Calculated properties

r2SCAN ΔSCF on r2SCAN+rVV10 geometries run on adsorbate-free Co(0001), surface Co atom (bonded to 9 Co, and to Cl and Mo of the adsorbate; level with the adsorbate-free surface's top heavy atom; one of 4 alike) beside reacted MoCl5 (split into Cl4Mo (on Co) and Cl (on Co)), coverage 1.19 per nm² (remark: its lab check passed, but had no case like this; its calibration, in a metal, may not carry over; other products may be lower; about the mean of a spin-split line) finished: cobalt 2p3/2 electron binding energy below the Fermi level after calibration against a single experimental peak = 778.15 eV